a cubic GaN crystal with 10^16.5 magnesium atoms per cubic centimeter, grown at 1150 °C and anion share 1 in a hydrogen ambient of 10^−1 bar and subsequently heat-treated at 800 °C was studied in our DFT code (r2SCAN) (remark: hydrogen from H2 or its compound with the anion, whichever gives it the lower chemical potential), where its Fermi level at 300 K equals 0.211 eV and its acceptor depth equals 0.127 eV.
Within VASP (PBEsol), a crystal of ZnO with lithium doping of 10^16 per cm³, thermally annealed at 800 °C following 800 °C growth at anion share 1 under hydrogen at 10^0 bar (remark: hydrogen from H2 or its compound with the anion, whichever gives it the lower chemical potential) is found to have a Fermi level at 300 K of 0.252 eV, an acceptor depth of 0.234 eV, a decimal logarithm of the solubility in atoms per cubic centimetre of 20.86 and a supersaturation Δμ of -1.47 eV.